Computed values

We ran DFT-PBEsol on the AlB2P3(11-20) surface (P3m1) (8.5-Å-thick slab) and found that its electron affinity χ is 4.78 eV. When Li4TaNb3O12 (R3) is calculated with optB88-vdW (remark: doubtful: it includes the strain energy of another functional's geometry), the ΔE_f is -3.00 eV atom⁻¹. When marcasite-type FeSe2 (Pnnm) is calculated with DFT (LDA), the theoretical energy band gap is 0.34 eV. As measured, FeSe2 (Pnnm) has a band gap of 1.0 eV (orthorhombic). When PdNiGeSi (Pmm2) is calculated with DFT-PBE, the near-Fermi-level density of states (DOS, window half-width ≈ 0.4 eV) is 0.293 states/eV per atom.